DFT results

Q: What does PBE+D3(BJ) give for hexagonal S2 W1 (No. 194) ((0001)-plane biaxial strain: -1.2%)?
A: The E(ε) − E(0) is 5.048 meV atom⁻¹ and the average in-plane stress (σ<sub>xx</sub> + σ<sub>yy</sub>)/2 (tensile > 0) is -3.811 GPa.

Task: estimate the CHGNet 0.3.0 (machine-learned potential) result for hexagonal As2 Ba2 Li1 Na1 (No. 189) ((10-10)-plane biaxial strain: -1.5%).
Answer: E(ε) − E(0) 0.914 meV atom⁻¹ and average in-plane stress (σ<sub>xx</sub> + σ<sub>yy</sub>)/2 (tensile > 0) -0.330 GPa

Task: estimate the SCAN result for rhombohedral GeTe (under uniaxial strain of +1.5% in the [11-20] direction).
Answer: E(ε) − E(0) 1.418 meV atom⁻¹ and uniaxial stress (+ tensile, − compressive) 1.155 GPa

Q: What does CHGNet 0.3.0 (machine-learned potential) give for trigonal Al4 C1 N3 Ti8 (No. 164) ((0001)-plane biaxial strain: +2%, cell clamped out of plane)?
A: The E(ε) − E(0) is 10.02 meV atom⁻¹ and the average in-plane stress (σ<sub>xx</sub> + σ<sub>yy</sub>)/2 (tensile > 0) is 5.543 GPa.

Task: estimate the PBE result for orthorhombic Al1 As2 In2 Sb1 (No. 44) ((010)-plane biaxial strain: -1.2%).
Answer: E(ε) − E(0) 2.689 meV atom⁻¹ and average in-plane stress (σ<sub>xx</sub> + σ<sub>yy</sub>)/2 (tensile > 0) -1.215 GPa

Q: What does MS2 give for B1 PbS ((001)-plane biaxial strain: +2.25%)?
A: The E(ε) − E(0) is 11.27 meV atom⁻¹ and the average in-plane stress (σ<sub>xx</sub> + σ<sub>yy</sub>)/2 (tensile > 0) is 3.041 GPa.

Task: estimate the WC result for double perovskite Sr<sub>2</sub>ZnWO<sub>6</sub> (No. 14) ((001)-plane biaxial strain: -0.75%).
Answer: E(ε) − E(0) 0.863 meV atom⁻¹ and average in-plane stress (σ<sub>xx</sub> + σ<sub>yy</sub>)/2 (tensile > 0) -1.481 GPa

Task: estimate the PBE result for cubic Ca1 F2 (No. 225) (under uniaxial strain of -0.5% in the [001] direction).
Answer: E(ε) − E(0) 0.225 meV atom⁻¹ and uniaxial stress (+ tensile, − compressive) -0.688 GPa

Task: estimate the SevenNet-0 (machine-learned potential) result for monoclinic F3 La2 N3 Y2 (No. 6) (under uniaxial strain of +0.8% in the [001] direction).
Answer: E(ε) − E(0) 0.258 meV atom⁻¹ and uniaxial stress (+ tensile, − compressive) 0.596 GPa

Task: estimate the MACE-MPA-0 (machine-learned potential) result for tetragonal Ba1 Hf2 O6 Sr1 (No. 123) ((001)-plane biaxial strain: +1.6%, cell clamped out of plane).
Answer: E(ε) − E(0) 8.828 meV atom⁻¹ and average in-plane stress (σ<sub>xx</sub> + σ<sub>yy</sub>)/2 (tensile > 0) 5.827 GPa

Q: What does PBE give for tetragonal N1 Nb1 (No. 109) ((001)-plane biaxial strain: -1.5%)?
A: The E(ε) − E(0) is 12.51 meV atom⁻¹ and the average in-plane stress (σ<sub>xx</sub> + σ<sub>yy</sub>)/2 (tensile > 0) is -12.24 GPa.

Task: estimate the r2SCAN result for H2Mg2SiO5 (Imm2) (+2% biaxial strain in the (001) plane).
Answer: E(ε) − E(0) 4.072 meV atom⁻¹ and average in-plane stress (σ<sub>xx</sub> + σ<sub>yy</sub>)/2 (tensile > 0) 3.011 GPa